{"formula": "Li3AgGe", "sg": "R3m", "xc": "r²SCAN+rVV10", "calculated energy gap [eV]": 0.00}
{"formula": "LiBaInSb2", "sg": "I-4m2", "xc": "r2SCAN", "cell volume per atom [Å³ per atom]": 30.3}
{"formula": "GaVF4", "sg": "C2/m", "xc": "HSE06", "calculated energy gap [eV]": 3.29}
{"formula": "RbZnSb2", "sg": "I4/mmm", "xc": "r2SCAN", "ΔE_f [eV per atom]": -0.33}
{"formula": "Li4H2B4O9", "sg": "C2", "xc": "r²SCAN+rVV10", "D_calc [g/cc]": 2.65, "energy above the convex hull of competing phases [meV/atom]": 14, "E_coh per atom [eV per atom]": 5.61}
{"formula": "SrAl2Te4", "sg": "I422", "xc": "HSE06", "calculated smallest valence-to-conduction band separation at the same k-point [eV]": 2.35, "D_calc [g/cc]": 4.61, "energy above the convex hull of competing phases [meV/atom]": 15}
{"formula": "VO", "sg": "P3m1", "xc": "r²SCAN+U", "ΔE_f [eV per atom]": -2.06, "expt.": "VO (cubic, Fm-3m): formation enthalpy = -432 kJ/mol"}
{"formula": "Mn2TlAsTe", "sg": "I4mm", "xc": "r²SCAN+rVV10", "ΔE_f [eV per atom]": -0.42}
{"formula": "MgHAsO4", "sg": "Pm", "xc": "r2SCAN", "cell volume per atom [Å³ per atom]": 8.6}
{"formula": "RhSbP", "sg": "P21/c", "xc": "r2SCAN", "cell volume per atom [Å³ per atom]": 18.5}
{"formula": "RbCaF3", "sg": "I4/mcm", "xc": "HSE06", "calculated energy gap [eV]": 8.89, "expt.": "RbCaF3 (Pm-3m): band gap = 10.9 eV"}
{"formula": "BiMgF7", "sg": "C2/c", "xc": "r2SCAN", "D_calc [g/cc]": 5.53, "E_coh per atom [eV per atom]": 3.68}